compound; case; method; remark; result
clean RuAl(110); ordered monolayer of the alkyne C12H5F17 (R-C≡CH → RCC* + ½ H2, R = 1H,1H,2H,2H-perfluorodecyl), molecular coverage 2.66 nm⁻², 1 per periodic cell; rev-vdW-DF2; "this kind of calculation missed its lab check; r2SCAN+rVV10's magnetism here may be an artefact; such changes were mostly too negative"; work function shift relative to the uncoated surface 0.63 eV
clean GaN(10-10); ordered monolayer of the phosphonic acid C11H26NO3P (R-PO(OH)2 → RPO3H* + H*, R = 11-aminoundecyl, H* on a surface anion), molecular coverage 3.04 nm⁻², 1 per periodic cell; optB88-vdW on rev-vdW-DF2 geometries; "this kind of calculation missed its lab check; such changes were mostly too negative; protons moved, so the layer isn't quite the equation's product"; change in work function after coating, taken as the vacuum-level step with band bending neglected -0.24 eV
bare TiC(100); ordered monolayer of the amine C4H11N (R-NH2 → RNH2*, R = butyl), 5.36 molecules per nm², 1 per cell; optB88-vdW on rev-vdW-DF2 geometries; "this kind of calculation missed its lab check; such changes were mostly too negative; noisy by about 0.05 eV"; work function shift relative to the uncoated surface -2.56 eV
Ge(100)-(2×1), with one H on each dimer atom; ordered monolayer of the alkene C14H12 (Ge-H* + R-CH=CH2 → Ge-CH2CH2R*, R = biphenyl-4-yl), 3.13 molecules per nm², 2 per cell; rev-vdW-DF2; "this kind of calculation missed its lab check; such changes were mostly too negative"; change in work function after coating, taken as the vacuum-level step with band bending neglected -0.54 eV
bare Ir(111); ordered monolayer of the carboxylic acid C9H18O2 (R-COOH → RCOO* + ½ H2, R = octyl), 3.93 molecules per nm², 1 per cell; rev-vdW-DF2; "this kind of calculation missed its lab check; such changes were mostly too negative"; work function shift relative to the uncoated surface -2.10 eV
bare Rh(111); ordered monolayer of the alcohol C8H18O (R-OH → RO* + ½ H2, R = octyl), 5.36 molecules per nm², 1 per cell; BEEF-vdW on rev-vdW-DF2 geometries; "this kind of calculation missed its lab check; such changes were mostly too negative"; work function shift relative to the uncoated surface -1.45 eV
clean TiN(100); ordered monolayer of the sulfonic acid C8H18O3S (R-SO3H → RSO3* + ½ H2, R = octyl), molecular coverage 3.74 nm⁻², 1 per periodic cell; BEEF-vdW on rev-vdW-DF2 geometries; "this kind of calculation missed its lab check; such changes were mostly too negative"; work function shift relative to the uncoated surface 1.21 eV
clean AlN(10-10); ordered monolayer of the thiol C10H5F17S (R-SH → RS* + H*, R = 1H,1H,2H,2H-perfluorodecyl, H* on a surface anion), molecular coverage 3.24 nm⁻², 1 per periodic cell; optB88-vdW on rev-vdW-DF2 geometries; "this kind of calculation missed its lab check; such changes were mostly too negative"; change in work function after coating, taken as the vacuum-level step with band bending neglected 0.66 eV
clean NiAl(110); ordered monolayer of the phosphonic acid C4H11O3P (R-PO(OH)2 → RPO3H* + ½ H2, R = butyl), molecular coverage 4.33 nm⁻², 1 per periodic cell; rev-vdW-DF2; "this kind of calculation missed its lab check; such changes were mostly too negative"; work function shift relative to the uncoated surface -1.92 eV
pristine Ti(0001); ordered monolayer of the carboxylic acid C5H10O2 (R-COOH → RCOO* + ½ H2, R = butyl), molecular coverage 4.49 nm⁻², 1 per periodic cell; optB88-vdW on rev-vdW-DF2 geometries; "this kind of calculation missed its lab check; r2SCAN+rVV10's magnetism here may be an artefact; such changes were mostly too negative; noisy by about 0.05 eV; a carboxylate has bent over, and binds through its carbon too; without spin, though the layer may be magnetic"; work function shift relative to the uncoated surface -1.38 eV
hydroxylated monoclinic-phase ZrO2 (-111), bridging OH density 4.5 per nm²; ordered monolayer of the aminosilane C8H21NSi (O-H* + R-SiMe2(NMe2) → O-SiMe2R* + HNMe2, R = butyl), molecular coverage 2.25 nm⁻², 1 per periodic cell; rev-vdW-DF2; "this kind of calculation missed its lab check; such changes were mostly too negative; includes a rearrangement of the surface"; change in work function after coating, taken as the vacuum-level step with band bending neglected 0.12 eV
bare Au(111); ordered monolayer of the carboxylic acid C11H5F17O2 (R-COOH → RCOO* + ½ H2, R = 1H,1H,2H,2H-perfluorodecyl), 2.29 molecules per nm², 1 per cell; BEEF-vdW on rev-vdW-DF2 geometries; "this kind of calculation missed its lab check; such changes were mostly too negative; without the herringbone reconstruction"; work function shift relative to the uncoated surface 0.86 eV
pristine Ag(111); ordered monolayer of the phosphonic acid C11H23O3P (R-PO(OH)2 → RPO3H* + ½ H2, R = undec-10-enyl), molecular coverage 3.47 nm⁻², 1 per periodic cell; BEEF-vdW on rev-vdW-DF2 geometries; "this kind of calculation missed its lab check; such changes were mostly too negative"; work function shift relative to the uncoated surface -0.19 eV
pristine Ni(111); ordered monolayer of the carboxylic acid C13H23F3O2 (R-COOH → RCOO* + ½ H2, R = 12,12,12-trifluorododecyl), molecular coverage 3.21 nm⁻², 1 per periodic cell; BEEF-vdW on rev-vdW-DF2 geometries; "this kind of calculation missed its lab check; such changes were mostly too negative"; work function shift relative to the uncoated surface -0.31 eV
diamond(111), with one H on each top C atom; ordered monolayer of the alkyne C6H10 (C-H* + R-C≡CH → C-CH=CHR*, R = butyl), 5.21 molecules per nm², 2 per cell; r²SCAN+rVV10 on rev-vdW-DF2 geometries; "this kind of calculation missed its lab check; such changes were mostly too negative"; change in work function after coating, taken as the vacuum-level step with band bending neglected -0.41 eV
pristine Ru(0001); ordered monolayer of the carboxylic acid C12H25NO2 (R-COOH → RCOO* + ½ H2, R = 11-aminoundecyl), molecular coverage 5.29 nm⁻², 1 per periodic cell; optB88-vdW on rev-vdW-DF2 geometries; "this kind of calculation missed its lab check; such changes were mostly too negative; noisy by about 0.05 eV"; work function shift relative to the uncoated surface -2.18 eV
pristine Ta(110); ordered monolayer of the carboxylic acid C3H6O2 (R-COOH → RCOO* + ½ H2, R = ethyl), molecular coverage 4.35 nm⁻², 1 per periodic cell; BEEF-vdW on rev-vdW-DF2 geometries; "this kind of calculation missed its lab check; such changes were mostly too negative; a carboxylate has bent over, and binds through its carbon too"; work function shift relative to the uncoated surface -1.51 eV
bare ZrN(100); ordered monolayer of the carboxylic acid C5H10O2 (R-COOH → RCOO* + ½ H2, R = butyl), 3.82 molecules per nm², 2 per cell; r²SCAN+rVV10 on rev-vdW-DF2 geometries; "this kind of calculation missed its lab check; such changes were mostly too negative"; work function shift relative to the uncoated surface 0.27 eV
pristine Cu(110); ordered monolayer of the carboxylic acid C7H6O2 (R-COOH → RCOO* + ½ H2, R = phenyl), molecular coverage 3.72 nm⁻², 1 per periodic cell; BEEF-vdW on rev-vdW-DF2 geometries; "this kind of calculation missed its lab check; such changes were mostly too negative; a thicker slab binds a little more weakly"; work function shift relative to the uncoated surface -0.34 eV
clean rutile GeO2 (110) surface; ordered monolayer of the carboxylic acid C13H26O2 (R-COOH → RCOO* + H*, R = dodecyl, H* on a surface anion), molecular coverage 4.2 nm⁻², 3 per periodic cell; optB88-vdW on rev-vdW-DF2 geometries; "this kind of calculation missed its lab check; sensitive to the slab's thickness; such changes were mostly too negative; protons moved, so the layer isn't quite the equation's product"; change in work function after coating, taken as the vacuum-level step with band bending neglected -2.49 eV
clean RuO2(110); ordered monolayer of the amine C4H11N (R-NH2 → RNH2*, R = butyl), molecular coverage 5.1 nm⁻², 2 per periodic cell; BEEF-vdW on rev-vdW-DF2 geometries; "this kind of calculation missed its lab check; r2SCAN+rVV10's magnetism here may be an artefact; such changes were mostly too negative; without spin, though the layer may be magnetic"; work function shift relative to the uncoated surface -2.77 eV
pristine Pt(111); ordered monolayer of the carboxylic acid C12H25NO2 (R-COOH → RCOO* + ½ H2, R = 11-aminoundecyl), molecular coverage 5 nm⁻², 1 per periodic cell; rev-vdW-DF2; "this kind of calculation missed its lab check; such changes were mostly too negative"; work function shift relative to the uncoated surface -2.31 eV
bare rutile TiO2(110); ordered monolayer of the sulfonic acid C10H5F17O3S (R-SO3H → RSO3* + H*, R = 1H,1H,2H,2H-perfluorodecyl, H* on a surface anion), 2.61 molecules per nm², 1 per cell; rev-vdW-DF2; "this kind of calculation missed its lab check; sensitive to the slab's thickness; such changes were mostly too negative"; change in work function after coating, taken as the vacuum-level step with band bending neglected -0.15 eV
pristine Co(0001); ordered monolayer of the phosphonic acid C12H11O3P (R-PO(OH)2 → RPO3H* + ½ H2, R = biphenyl-4-yl), molecular coverage 3.81 nm⁻², 2 per periodic cell; r²SCAN+rVV10 on rev-vdW-DF2 geometries; "this kind of calculation missed its lab check; such changes were mostly too negative"; work function shift relative to the uncoated surface -2.43 eV
OH-saturated 4H-SiC(0001), each outermost Si carrying one OH; ordered monolayer of the aminosilane C6H17NSi (O-H* + R-SiMe2(NMe2) → O-SiMe2R* + HNMe2, R = ethyl), molecular coverage 3.05 nm⁻², 1 per periodic cell; BEEF-vdW on rev-vdW-DF2 geometries; "this kind of calculation missed its lab check; on the hexagonally stacked one of this polytype's two terraces; such changes were mostly too negative; the uncoated slab has two close forms, which differ in work function"; change in work function after coating, taken as the vacuum-level step with band bending neglected -0.08 eV
pristine Al(111); ordered monolayer of C6H6O (R-OH → RO* + ½ H2, R = phenyl), molecular coverage 4.84 nm⁻², 2 per periodic cell; r²SCAN+rVV10 on rev-vdW-DF2 geometries; "this kind of calculation missed its lab check; such changes were mostly too negative; a thicker slab binds a little more weakly"; work function shift relative to the uncoated surface -0.28 eV
Si(111), with one OH on each top Si atom; ordered monolayer of the aminosilane C12H29NSi (O-H* + R-SiMe2(NMe2) → O-SiMe2R* + HNMe2, R = octyl), 2.23 molecules per nm², 2 per cell; optB88-vdW on rev-vdW-DF2 geometries; "this kind of calculation missed its lab check; such changes were mostly too negative"; change in work function after coating, taken as the vacuum-level step with band bending neglected -0.08 eV
bare rutile SnO2(110); ordered monolayer of the thiol C12H23F3S (R-SH → RS* + H*, R = 12,12,12-trifluorododecyl, H* on a surface anion), 2.33 molecules per nm², 1 per cell; r²SCAN+rVV10 on rev-vdW-DF2 geometries; "this kind of calculation missed its lab check; sensitive to the slab's thickness; such changes were mostly too negative"; change in work function after coating, taken as the vacuum-level step with band bending neglected -0.85 eV
bare monoclinic WO3(001) substrate; ordered monolayer of the carboxylic acid C7H5F9O2 (R-COOH → RCOO* + H*, R = 1H,1H,2H,2H-perfluorohexyl, H* on a surface anion), molecular coverage 3.69 nm⁻², 2 per periodic cell; rev-vdW-DF2; "this kind of calculation missed its lab check; such changes were mostly too negative; protons moved, so the layer isn't quite the equation's product"; change in work function after coating, taken as the vacuum-level step with band bending neglected -0.65 eV
OH-terminated α-Al2O3(0001) with a bridging OH density of 15.3 nm⁻²; ordered monolayer of the aminosilane C16H34F3NSi (O-H* + R-SiMe2(NMe2) → O-SiMe2R* + HNMe2, R = 12,12,12-trifluorododecyl), molecular coverage 2.56 nm⁻², 2 per periodic cell; BEEF-vdW on rev-vdW-DF2 geometries; "this kind of calculation missed its lab check; such changes were mostly too negative"; change in work function after coating, taken as the vacuum-level step with band bending neglected 1.78 eV
pristine Nb(110); ordered monolayer of the phosphonic acid C8H19O3P (R-PO(OH)2 → RPO3H* + ½ H2, R = octyl), molecular coverage 4.34 nm⁻², 1 per periodic cell; BEEF-vdW on rev-vdW-DF2 geometries; "this kind of calculation missed its lab check; such changes were mostly too negative"; work function shift relative to the uncoated surface -2.23 eV
α-quartz SiO2(10-10) with 7.6 vicinal silanols per nm²; ordered monolayer of the aminosilane C16H37NSi (O-H* + R-SiMe2(NMe2) → O-SiMe2R* + HNMe2, R = dodecyl), 2.55 molecules per nm², 2 per cell; r²SCAN+rVV10 on rev-vdW-DF2 geometries; "this kind of calculation missed its lab check; such changes were mostly too negative"; change in work function after coating, taken as the vacuum-level step with band bending neglected -1.13 eV